Simulation summary

| Crystal | Case | Theory | Remark | ¹⁷O quadrupolar coupling constant C_Q [MHz] | Quadrupolar asymmetry parameter η_Q |
|---|---|---|---|---|---|
| amorphous InGaZnO4 of low density (5.53 g/cm³) | O atom (bonded to 1 Ga and 2 Zn; 2.64 Å from the defect) at an O vacancy holding one H (charge -1; as H on metal; the missing O was bonded to 1 In and 2 Ga; nearest metals Ga at 1.6 Å, In at 2.1 Å, Ga at 2.5 Å, Zn at 3.4 Å and In at 3.5 Å) | r²SCAN | such values missed their lab check; a learned potential made the glass; metals trap two of the electrons, and in HSE06 such forms are almost never as stable as charge +1; includes a lasting rearrangement of the glass | 5.46 | 0.47 |